First-principles data

## bare TiN(100), trihydrido(trimethylamine)aluminium adsorbed on a full inhibitor layer of butanethiol (bound by BuSH → C4H9S* + ½ H2; 5.6 per nm²), 1.78 nm² cell
r²SCAN+rVV10 results
remark: the reference layer relaxed to a lower form
closest approach of the molecule's Al to any inhibitor H atom: 3.03 Å
Bader net charge of the adsorbate: 0.02 e